Computed values

According to HSE, ZnSiO3 in R3m has a calculated electronic band gap of 3.99 eV. According to HSE, a (110)-oriented slab of Mg4ZnGa (t ≈ 12 Å, outermost Ga atoms replaced with Al) has a calculated electronic band gap of 0.00 eV. At the HSE level, the monoclinic Pd8InAl2(100) surface in C2/m (12.9 Å slab) shows a calculated electronic band gap of 0.00 eV. At the PBEsol+U level, Mg2Zn3S2Te3 in R3m shows a calculated electronic band gap of 0.76 eV. According to HSE, orthorhombic MnNiGe in Cmcm has a calculated electronic band gap of 0.00 eV. According to HSE, a (010)-oriented slab of ScBiS2 (approximately 7 Å in thickness, {11-20}-oriented in the parent hexagonal frame, lanthanum in place of the outermost scandium) (remark: doubtful: the cells may differ in a second way, such as a distortion that only some of them made, so their differences needn't come from the stated change) has a calculated electronic band gap of 0.40 eV. At the HISS level, the tetragonal Mg3Ru(100) surface in I4/mmm (4.1 Å slab) shows a calculated electronic band gap of 0.00 eV. At the HSE12s level, Ca3Cu2O4Br2 in I4/mmm shows a calculated electronic band gap of 0.00 eV. At the HSEsol level, the hexagonal V4N2PAs(11-20) surface in P-6m2 (6.0 Å slab) shows a calculated electronic band gap of 0.00 eV. According to HSE, TaRu2Ge in I4/mmm has a calculated electronic band gap of 0.00 eV. According to HSE, a (110)-oriented slab of YScCu (around 12 Å in thickness, indices relative to the ordered structure's axes, outermost Cu exchanged for Zn) has a calculated electronic band gap of 0.00 eV. According to HSE, the (001) surface of HfPtPd2 in Cmcm (9.2 Å film) has a calculated electronic band gap of 0.00 eV. At the HSE03 level, tetragonal BeOsSi in I4mm shows a calculated electronic band gap of 1.02 eV. According to HSE, the monoclinic AgSbSe3(100) surface in C2/m (20.4 Å slab) has a calculated electronic band gap of 0.00 eV. At the HSE level, the (110) surface of Ca3CuN2O in P4/mmm (4.9 Å film) shows a calculated electronic band gap of 0.00 eV. According to GGA-PBEsol, cubic ordered Mg0.5Zn0.5Sc in Fm-3m has a calculated electronic band gap of 0.00 eV.